## TmMg(110) (Pm-3m) deposited on AlN(11-20) (P6₃mc)
r²SCAN+rVV10 with HSE06 band edges results
remark: this method failed a lab check: a barrier's change between two metals on one substrate; 4f levels left out
n-type Schottky barrier: 2.32 eV
p-type Schottky barrier: 3.33 eV

## YSb(100) (Fm-3m) deposited on KCl(100) (Fm-3m), lattice match 2
r²SCAN+rVV10 with HSE06 band edges results
remark: this method failed a lab check: a barrier's change between two metals on one substrate
n-type Schottky barrier: 2.11 eV
p-type Schottky barrier: 4.48 eV

## Mo(111) (Im-3m) deposited on ZnS(0001)A (P6₃mc) [4H polytype]
r²SCAN+rVV10 with HSE06 band edges results
remark: this method failed a lab check: a barrier's change between two metals on one substrate
n-type Schottky barrier: 1.41 eV
p-type Schottky barrier: 2.03 eV

## Re/In₂AsP(001)
r²SCAN with HSE06 band edges results
remark: this method failed a lab check: a barrier's change between two contacts on one III–V crystal; this method failed a lab check: a barrier's change between two nitrides or other such compounds on Si or Ge
n-type Schottky barrier: -0.00184 eV
p-type Schottky barrier: 0.753 eV

## P63/mmc Co(10-11) on R-3 MgTiO3(0001), fit 2
r²SCAN+rVV10 with HSE06 band edges results
remark: this method failed a lab check: a barrier's change between two metals on one substrate
n-type Schottky barrier: 1.10 eV
p-type Schottky barrier: 4.17 eV

## amorphous GaLaO3 on GaN
r²SCAN with hybrid band edges results
remark: a learned potential made the glass; this method failed a lab check: barrier for electrons
conduction band offset (CBO, GaLaO₃ relative to GaN): 1.24 eV

## Cu(100) (Fm-3m) deposited on CaSnF₆(11-20) (R-3)
r²SCAN+rVV10 with HSE06 band edges results
remark: this method failed a lab check: a barrier's change between two metals on one substrate
n-type Schottky barrier: 0.793 eV
p-type Schottky barrier: 7.18 eV

## Au(111) (Fm-3m) deposited on 4H SiC(11-20), lattice match 2
r²SCAN+rVV10 with HSE06 band edges results
remark: this method failed a lab check: a barrier's change between two metals on one substrate
n-type Schottky barrier: 1.57 eV
p-type Schottky barrier: 1.57 eV

## ZrRu(110) (Pm-3m) deposited on RbIO₃(11-20) (R3m)
r²SCAN+rVV10 with HSE06 band edges results
remark: this method failed a lab check: a barrier's change between two metals on one substrate
n-type Schottky barrier: 0.100 eV
p-type Schottky barrier: 3.49 eV

## V/Ga₂AsP(001)
r²SCAN with HSE06 band edges results
remark: this method failed a lab check: a barrier's change between two contacts on one III–V crystal; this method failed a lab check: a barrier's change between two nitrides or other such compounds on Si or Ge
n-type Schottky barrier: 1.11 eV
p-type Schottky barrier: 0.698 eV

## Ti₃AlN(100) (Pm-3m) deposited on MgAl₂O₄(100) (Fd-3m)
r²SCAN+rVV10 with HSE06 band edges results
remark: this method failed a lab check: a barrier's change between two metals on one substrate
n-type Schottky barrier: 2.70 eV
p-type Schottky barrier: 4.57 eV

## ThP(100) (Fm-3m) deposited on Ge(110) (Fd-3m), lattice match 2
r²SCAN+rVV10 with HSE06 band edges results
remark: this method failed a lab check: a barrier's change between two metals on one substrate
n-type Schottky barrier: 0.909 eV
p-type Schottky barrier: -0.238 eV

## Sn(100)/LaPO₄(010)
r²SCAN+rVV10 with HSE06 band edges results
n-type Schottky barrier: 3.36 eV

## Fm-3m TiN(100) on Fm-3m Li3Sb(100), fit 3
r²SCAN+rVV10 with HSE06 band edges results
remark: this method failed a lab check: a barrier's change between two metals on one substrate
n-type Schottky barrier: 0.848 eV
p-type Schottky barrier: 0.180 eV

## PtCoO₂(11-20) (R-3m) deposited on WSe₂(0001) (P6₃/mmc), lattice match 2
r²SCAN+rVV10 with HSE06 band edges results
remark: this method failed a lab check: a barrier's change between two metals on one substrate
n-type Schottky barrier: 0.744 eV
p-type Schottky barrier: 0.672 eV

## Ta₃Al₂C(110) (P4₁32) deposited on LiI(110) (Fm-3m)
r²SCAN+rVV10 with HSE06 band edges results
remark: this method failed a lab check: a barrier's change between two metals on one substrate
n-type Schottky barrier: 2.73 eV
p-type Schottky barrier: 2.24 eV

## LaCu₂(10-10) (P6/mmm) deposited on MgSb₂O₆(101) (P4₂/mnm)
r²SCAN+rVV10 with HSE06 band edges results
remark: this method failed a lab check: a barrier's change between two metals on one substrate
n-type Schottky barrier: -0.428 eV
p-type Schottky barrier: 3.70 eV

## La(0001) (P6₃/mmc) deposited on AlGaN₂(110) (Pmc2₁) [wurtzite (10-10)], lattice match 2
r²SCAN+rVV10 with HSE06 band edges results
remark: this method failed a lab check: a barrier's change between two metals on one substrate
n-type Schottky barrier: 1.55 eV
p-type Schottky barrier: 2.84 eV

## monolayer arsenene on Ag(100)
r²SCAN+rVV10 with HSE06 band edges results
remark: this method failed a lab check: a barrier's change between two contacts, against spectra
n-type Schottky barrier: 0.536 eV
p-type Schottky barrier: 1.57 eV

## Ag(100) (Fm-3m) deposited on PbTiO₃(100) (P4mm)
r²SCAN+rVV10 with HSE06 band edges results
remark: this method failed a lab check: a barrier's change between two metals on one substrate
n-type Schottky barrier: 0.433 eV
p-type Schottky barrier: 2.42 eV

## NbGe₂(10-10) (P6₂22) deposited on AlP(110) (F-43m)
r²SCAN+rVV10 with HSE06 band edges results
remark: this method failed a lab check: a barrier's change between two metals on one substrate
n-type Schottky barrier: 0.759 eV
p-type Schottky barrier: 1.51 eV

## TiN(001)/corundum-structured In₂O₃(0001)
r²SCAN+rVV10 with HSE06 band edges results
n-type Schottky barrier: -1.37 eV

## amorphous Al₀.₆P₀.₄O₁.₉ in contact with GaN
r²SCAN with hybrid band edges results
remark: a learned potential made the glass; this method failed a lab check: barrier for electrons
conduction band offset (CBO, Al₀.₆P₀.₄O₁.₉ relative to GaN): 3.83 eV

## Cu(100) (Fm-3m) deposited on Ge(100) (Fd-3m)
r²SCAN+rVV10 with HSE06 band edges results
remark: this method failed a lab check: a barrier's change between two metals on one substrate
n-type Schottky barrier: 0.632 eV
p-type Schottky barrier: 0.0394 eV
lab value: Cu on Ge: Schottky barrier for electrons = 0.48 eV (300 K, n-type)